Crystal, Case, Functional, Remark, Energy as two hydroxyls less that as the whole molecule [eV]
one added water molecule (whole or as two hydroxyls) in amorphous Ga-Zn oxide (Ga:Zn = 5:1), "at a site beside a void where it rests at charge 0 as a whole molecule, with O bonded to Ga at 2.05 Å", DD-PBE0, "a learned potential made the glass; not checked against measurements, and a related check on crystals missed; one site in one model; includes a lasting rearrangement of the glass", 0.50